{"compound": "FeCoSn4", "space_group": "I422", "method": "DFT (r2SCAN)", "slope of ln(magnetic moment) vs. ln(volume)": 1.64, "inverse volume compressibility [GPa]": 81.4}
{"compound": "Ti6Sn5", "space_group": "P63/mmc", "method": "DFT (r2SCAN)", "slope of ln(magnetic moment) vs. ln(volume)": 6.58, "inverse volume compressibility [GPa]": 111}
{"compound": "Ba6SrIn2", "space_group": "C2/m", "method": "DFT (r2SCAN)", "slope of ln(magnetic moment) vs. ln(volume)": 0.31, "inverse volume compressibility [GPa]": 12.0}
{"compound": "EuPdSn", "space_group": "Pnma", "method": "DFT (r2SCAN)", "slope of ln(magnetic moment) vs. ln(volume)": 0.03, "inverse volume compressibility [GPa]": 72.7}
{"compound": "MnPt5Sb", "space_group": "P4/mmm, no. 123", "method": "DFT (r2SCAN)", "slope of ln(magnetic moment) vs. ln(volume)": 0.26, "inverse volume compressibility [GPa]": 196}
{"compound": "Mn3SnC", "space_group": "Pm-3m, no. 221", "method": "DFT (r2SCAN)", "slope of ln(magnetic moment) vs. ln(volume)": 1.01, "inverse volume compressibility [GPa]": 94.2}
{"compound": "LaNiGeN", "space_group": "P4/nmm, no. 129", "method": "DFT (r2SCAN)", "slope of ln(magnetic moment) vs. ln(volume)": 1.04, "inverse volume compressibility [GPa]": 135}
{"compound": "NiPt6Ag", "space_group": "P4/mmm", "method": "DFT (r2SCAN)", "slope of ln(magnetic moment) vs. ln(volume)": 0.87, "inverse volume compressibility [GPa]": 235}